| formula | space group | system | theory | remark | result |
|---|---|---|---|---|---|
| interstitial O in the near-interface region of the HfO<sub>2</sub>/GaN(0001) system | - | 3.3 Å into the GaN from interface 1, the Ga face, (0001), of GaN against HfO2, bonded to 4 Ga at charge +2, bonded to 2 Ga + 1 N at charge 0 | HSE | one site in one model | net spin magnetic moment in charge state 0 0.00 Bohr magnetons; d(O–N), shortest bond of the O atom, q = 0 1.434 Å; IAO charge of the O atom, charge state 0 -0.50 e |
| SiH<sub>2</sub>Cl<sub>2</sub>* → SiHCl<sub>2</sub>* + H* on TaSi<sub>2</sub>(10-12), Si-terminated, 7.9 CH<sub>3</sub>O nm⁻² precoverage | - | slab cell with a surface area of 1.53 nm² | optB88-vdW//rev-vdW-DF2 | the same calculation in rev-vdW-DF2 missed its lab check on clean surfaces' barriers; the layer has a lower arrangement that the search missed; the surface itself rearranges; counts from the reactant's rearranged layer; the top may be too high, as its layer is in a higher form than the reactant's; the search may have missed a lower arrangement of the layer; may include a further rebuilding of the surface; the barrier may be too low, as DFT didn't follow the whole path; it binds differently on the clean surface | ΔE<sub>a</sub>,app (covered − clean), with gas-phase reference states 0.98 eV |
| ordered GeSe<sub>0.25</sub>S<sub>0.75</sub> | P-1, triclinic | Ti<sub>Ge</sub>, ordered-alloy cell, site 2i, S coordination number 3, mean interatomic distance to these S atoms 2.44 Å | HSE | this method missed its lab check on levels | 300 K emission peak width (FWHM) for capture of a CBM electron by the +1 charge state 0.27 eV |
| OH-terminated amorphous SiO<sub>2</sub> (4.1 OH nm⁻²) | - | band of the rock of CH3 bonded to N (the lower in wavenumber of 2 such; 3 modes per cell) at the reacting site after the step O-H* + Hf(NEtMe)4 → O-Hf(NEtMe)3* + HNEtMe, 1.5 nm² per periodic cell | r²SCAN+rVV10 | such values missed their lab check in r2SCAN+rVV10; one small patch, and a learned potential made the glass; the product may have lower forms | intensity-weighted ⟨ν̃_harm⟩ 1111 cm^-1; harmonic frequency ω of the deuterated analog (D for H) 862 cm^-1 |
| Ga<sub>2</sub>O<sub>3</sub> in the amorphous state | - | Ga atom (bonded to 4 O; to 5 O without the defect; 3.67 Å from the defect) at an O vacancy (charge 0; the missing O was bonded to 4 Ga; nearest metals Ga at 2.0 Å, Ga at 2.1 Å, Ga at 2.3 Å, Ga at 2.3 Å and Ga at 3.1 Å) | HSE06 on r²SCAN geometries | such values missed their lab check; a learned potential made the glass | C_Q(⁷¹Ga) 17.1 MHz |
| zircon (ZrSiO<sub>4</sub>) | - | C<sub>Si</sub>, growth conditions chosen to minimise the dopant's formation energy, chemical potentials of -1.89 eV (C) and -7.11 eV (Si) referenced to the elements | r²SCAN with HSE06 band edges + a polaron self-interaction correction | not checked against measurements | charge-state +1 formation energy (E<sub>F</sub> at the VB maximum) -0.20 eV |
| OH-terminated amorphous InGaZnO<sub>4</sub> (6.9 OH nm⁻²) | - | loss peak (mostly the C-C stretch of CH3 bonded to C) in the infrared difference spectrum (after less before, reacting groups only, field normal to the surface, 20 cm-1 line width) of the step O-SiH2(NHtBu)* + H2O → O-SiH2(OH)* + tBuNH2 (earlier: SiH2(NHtBu)2 binds at O-H and loses NHtBu as tBuNH2), 1.2 nm² per periodic cell | r²SCAN+rVV10 | such values missed their lab check in r2SCAN+rVV10; one small patch, and a learned potential made the glass; the product may have lower forms | wave number (harmonic) 1240 cm^-1 |
| single F atom inserted into amorphous Ru<sub>72</sub>B<sub>28</sub> | - | mean of the supercells, without zero-point correction | r²SCAN | not checked against measurements; a most stable site has a host atom moved to another place, and a lower one may have been missed; a site's energy may be too low, if the glass itself settled; a learned potential made the glass | solution energy per atom at the most stable site relative to F<sub>2</sub> gas -0.82 eV |